crystal & space group & case & method & defect formation enthalpy ΔH$_f$ [eV] \\
\hline
ordered Cd$_{0.2}$Mg$_{0.8}$S & Cm, No. 8 & neutral S vacancy (site 4 of 5), 30-atom supercell, referenced to the pure elements & AM05 & 3.78 \\
ordered Si$_{0.5}$Ge$_{0.5}$ & P1, No. 1 & neutral Ge vacancy (site 6 of 6), 36-atom cell, Si-rich growth conditions & PBE & 3.00 \\
Ge$_2$SiN$_4$ & Cc, No. 9 & neutral N vacancy (site 4 of 4), 28-atom supercell, referenced to the pure elements & SevenNet-l3i5 (machine-learned potential) & 1.48 \\
WB & C2/c, No. 15 & neutral W vacancy, 32-atom cell, W-rich growth conditions & PBE & 1.45 \\